First-principles data

AuCuGe2 (No. 164), -1% biaxial strain in the (10-10) plane; vdW-DF-cx; density of electronic states g(E) within roughly 0.2 eV on either side of the Fermi level: 0.343 states/eV per atom; mean Fermi speed: 10.14 10⁵ m/s
VPtS2Se2 (P-3m1); LDA; density of electronic states g(E) within roughly 0.2 eV on either side of the Fermi level: 0.484 states/eV per atom; spin polarization ratio near the Fermi energy: 73.72 %; max. atomic spin moment m_s: 1.230 Bohr magnetons
iron monosulfide (FeS), 2D slab, +1.5% uniaxial strain in its plane, at right angles to a shortest lattice vector, other dimensions held; LDA; density of electronic states g(E) within roughly 0.2 eV on either side of the Fermi level: 0.479 states/eV per atom; strain-induced change in total energy: 1.415 meV/atom; in-plane uniaxial stress (+ tensile, − compressive): 1.190 N/m
Mo3Fe3Sn2 (No. 38), +2.4% uniaxial strain along [001]; AM05; density of electronic states g(E) within roughly 0.2 eV on either side of the Fermi level: 0.687 states/eV per atom; spin polarization ratio near the Fermi energy: -3.30 %; max. atomic spin moment m_s: 2.296 Bohr magnetons
Ti2MoNbRu4 (No. 47); GGA-PBE; density of electronic states g(E) within roughly 0.2 eV on either side of the Fermi level: 0.883 states/eV per atom; shear modulus (VRH average): 90.64 GPa; E_VRH: 240.9 GPa
Na5NiSO2 (P4/mmm); GGA-PBE; density of electronic states g(E) within roughly 0.2 eV on either side of the Fermi level: 0.614 states/eV per atom; spin polarization ratio near the Fermi energy: -100 %; max. atomic spin moment m_s: 0.786 Bohr magnetons
Y2CoAg (P4/mmm); r²SCAN; density of electronic states g(E) within roughly 0.2 eV on either side of the Fermi level: 0.585 states/eV per atom; mean Fermi speed: 5.164 10⁵ m/s; spin polarization ratio near the Fermi energy: 20.75 %; max. atomic spin moment m_s: 1.365 Bohr magnetons
TaGeSi (No. 8); LDA; density of electronic states g(E) within roughly 0.2 eV on either side of the Fermi level: 0.264 states/eV per atom
InLiMn2O4 (No. 25); rSCAN; density of electronic states g(E) within roughly 0.2 eV on either side of the Fermi level: 0.064 states/eV per atom; spin polarization ratio near the Fermi energy: 77.44 %; max. atomic spin moment m_s: 4.504 Bohr magnetons
Ta3W2C5 (R-3m); r²SCAN+rVV10; density of electronic states g(E) within roughly 0.2 eV on either side of the Fermi level: 0.312 states/eV per atom
PdNiSi (No. 216); GGA-PBEsol; density of electronic states g(E) within roughly 0.2 eV on either side of the Fermi level: 0.584 states/eV per atom; mean Fermi speed: 6.938 10⁵ m/s
Ga3N2As (No. 44), +6.75% shear strain between [100] and [010]; WC; density of electronic states g(E) within roughly 0.2 eV on either side of the Fermi level: 0.051 states/eV per atom; strain-induced change in total energy: 9.018 meV/atom; tangential stress: 2.895 GPa
CaF2-type cobalt disilicide, +1.2% uniaxial strain along [111]; GGA-PBEsol; density of electronic states g(E) within roughly 0.2 eV on either side of the Fermi level: 0.339 states/eV per atom; mean Fermi speed: 7.542 10⁵ m/s; strain-induced change in total energy: 1.465 meV/atom; longitudinal stress in uniaxial tension (+) or compression (−): 3.046 GPa
RbMoRuAs2 (No. 119), +1.6% uniaxial strain along [110]; GGA-PBE; density of electronic states g(E) within roughly 0.2 eV on either side of the Fermi level: 0.620 states/eV per atom; strain-induced change in total energy: 0.819 meV/atom; longitudinal stress in uniaxial tension (+) or compression (−): 0.998 GPa
CaPtBi (No. 187), at 2 GPa; GGA-PBEsol; density of electronic states g(E) within roughly 0.2 eV on either side of the Fermi level: 0.236 states/eV per atom; mean Fermi speed: 8.353 10⁵ m/s
elemental chromium (Cr) (No. 229); GGA-PBEsol (remark: doubtful); density of electronic states g(E) within roughly 0.2 eV on either side of the Fermi level: 0.701 states/eV per atom; mean Fermi speed: 5.249 10⁵ m/s
face-centered cubic palladium; LDA; density of electronic states g(E) within roughly 0.2 eV on either side of the Fermi level: 2.047 states/eV per atom; mean Fermi speed: 3.097 10⁵ m/s; shear modulus (VRH average): 57.37 GPa; E_VRH: 158.8 GPa; elastic stiffness c11: 272.9 GPa; elastic stiffness c12: 205.1 GPa; vs lab value: shear modulus = 43.6 GPa (fcc, 298 K, annealed), Young's modulus = 112 GPa (fcc, 298 K), C11 = 227 GPa (cubic, single crystal, 298 K, adiabatic), C12 = 176.04 GPa (fcc, single crystal, 300 K, adiabatic)
TiReS3Se (No. 156); LDA; density of electronic states g(E) within roughly 0.2 eV on either side of the Fermi level: 0.631 states/eV per atom
Sn3SiGe4 (Amm2), +1.6% uniaxial strain along [001]; GGA-PBEsol; density of electronic states g(E) within roughly 0.2 eV on either side of the Fermi level: 0.094 states/eV per atom
AlB3N2P2 (No. 156); r²SCAN+rVV10; density of electronic states g(E) within roughly 0.2 eV on either side of the Fermi level: 0.153 states/eV per atom
Mo4N3 (No. 139); LDA; density of electronic states g(E) within roughly 0.2 eV on either side of the Fermi level: 0.862 states/eV per atom
Mg3In3Si2 (No. 6), -3.6% biaxial strain in the (001) plane, other dimensions held; GGA-PBE; density of electronic states g(E) within roughly 0.2 eV on either side of the Fermi level: 0.340 states/eV per atom; strain-induced change in total energy: 20.95 meV/atom; average of the two in-plane principal stresses (tension taken as positive): -4.436 GPa
Ba2TiPbO6 (No. 123); GGA-PBE (remark: doubtful); density of electronic states g(E) within roughly 0.2 eV on either side of the Fermi level: 0.041 states/eV per atom
RePtNiGa (No. 216); r²SCAN (remark: not the ground state); density of electronic states g(E) within roughly 0.2 eV on either side of the Fermi level: 0.778 states/eV per atom; mean Fermi speed: 2.904 10⁵ m/s; spin polarization ratio near the Fermi energy: 22.25 %; max. atomic spin moment m_s: 1.572 Bohr magnetons
L12 FePd3; r²SCAN; density of electronic states g(E) within roughly 0.2 eV on either side of the Fermi level: 0.612 states/eV per atom; mean Fermi speed: 3.897 10⁵ m/s; spin polarization ratio near the Fermi energy: -48.36 %; max. atomic spin moment m_s: 3.504 Bohr magnetons; vs lab value: ordered moment = 2.73 μB (Cu3Au type, for Fe, 300 K, neutron diffraction and magnetization)
RuNiGeSi (No. 11), +3% biaxial strain in the (010) plane; GGA-PBE; density of electronic states g(E) within roughly 0.2 eV on either side of the Fermi level: 0.413 states/eV per atom; strain-induced change in total energy: 21.86 meV/atom; average of the two in-plane principal stresses (tension taken as positive): 8.328 GPa
Ag4In2SnSb (No. 25), at 3 GPa; GGA-PBEsol; density of electronic states g(E) within roughly 0.2 eV on either side of the Fermi level: 0.388 states/eV per atom
trigonal platinum dibismuthide (No. 157), -3% biaxial strain in the (0001) plane; WC; density of electronic states g(E) within roughly 0.2 eV on either side of the Fermi level: 0.339 states/eV per atom
Ni3Si (Pm-3m); revTPSS (remark: doubtful); density of electronic states g(E) within roughly 0.2 eV on either side of the Fermi level: 0.462 states/eV per atom
ordered Si0.5Sn0.5 (No. 225); r²SCAN+rVV10; density of electronic states g(E) within roughly 0.2 eV on either side of the Fermi level: 0.510 states/eV per atom; mean Fermi speed: 13.07 10⁵ m/s
NiAs-type MoN (P63/mmc), +1.5% uniaxial strain along [1-100]; GGA-PBE; density of electronic states g(E) within roughly 0.2 eV on either side of the Fermi level: 0.480 states/eV per atom; mean Fermi speed: 6.745 10⁵ m/s; strain-induced change in total energy: 3.020 meV/atom; longitudinal stress in uniaxial tension (+) or compression (−): 6.711 GPa
D022 tantalum trialuminide (No. 139); AM05; density of electronic states g(E) within roughly 0.2 eV on either side of the Fermi level: 0.159 states/eV per atom; mean Fermi speed: 3.519 10⁵ m/s